{"formula": "CuAlOSe", "sg": "P4/nmm, No. 129", "xc": "r2SCAN", "DOS(EF) [per eV per atom]": 0.22}
{"formula": "Ca2FeWO6", "sg": "P-1, No. 2", "xc": "HSE06", "calculated band-gap energy [eV]": 2.0}
{"formula": "Rb2AgInAs2", "sg": "Ibam, No. 72", "xc": "r2SCAN+rVV10 shifted to the HSE06 gap", "refractive index n along [100] at λ = 589 nm": 3.86, "refractive index n along [010] at λ = 589 nm": 3.19, "refractive index nc at 589 nm": 3.72}
{"formula": "BaCu(SeO3)2", "sg": "Pmn21", "xc": "r2SCAN", "b-axis hole effective mass [m_0]": 1.0, "mh* (∥ a) [m_0]": 44}
{"formula": "Fe4Ni5", "sg": "I4/mmm", "xc": "r2SCAN", "DOS(EF) [per eV per atom]": 0.98}
{"formula": "C8H12CuN4O6V2", "sg": "P2_1/c, No. 14", "xc": "r2SCAN+rVV10", "electric field gradient Vzz at Cu [×10²¹ V/m²]": -6.22, "Cu quadrupolar asymmetry parameter ηQ": 0.60, "magnitude of the Cu quadrupole coupling constant [MHz]": 33.1, "highest-frequency Cu NQR line [MHz]": 17.5, "electric field gradient Vzz at V [×10²¹ V/m²]": -3.17, "V quadrupolar asymmetry parameter ηQ": 0.20}
{"formula": "Ru5PdAl6", "sg": "Immm", "xc": "r2SCAN", "DOS(EF) [per eV per atom]": 0.61}
{"formula": "La4SnBiN", "sg": "Cmcm, No. 63", "xc": "r2SCAN+rVV10", "volume per atom [A^3/atom]": 30}
{"formula": "Cs3Cr2H9", "sg": "P63/mmc", "xc": "HSE06", "calculated direct band gap [eV]": 4.77}
{"formula": "VTeI", "sg": "P2_1/m, No. 11", "xc": "r2SCAN+rVV10", "average spin moment per V atom including induced moments [Bohr magnetons]": 2}
{"formula": "Sc4SiSb", "sg": "P2_1/m, No. 11", "xc": "r2SCAN", "magnetic moment per atom [μB per atom]": 0.0}
{"formula": "TlAg3HfS4", "sg": "P-43m, No. 215", "xc": "r2SCAN+rVV10", "average Tl Bader charge [e]": 0.68, "average Ag Bader charge [e]": 0.36, "average Hf Bader charge [e]": 2.01, "average S Bader charge [e]": -0.94}